Simulation summary

compound & space group & case & theory & remark & result \\
\hline
orthorhombic indium antimonide (InSb) & Pmna, #53 & uniaxial strain ε = -3% along [001] & PBEsol & doubtful & E(ε) − E(0) 7.177 meV/atom \\
tetragonal Cu$_{2}$CdGeTe$_{4}$ & I$\bar{4}$, #82 & -4.5% biaxial strain in (001), no Poisson relaxation & vdW-DF2 & - & E(ε) − E(0) 35.74 meV/atom; ⟨σ$_{∥}$⟩ (tension positive) -4.296 GPa \\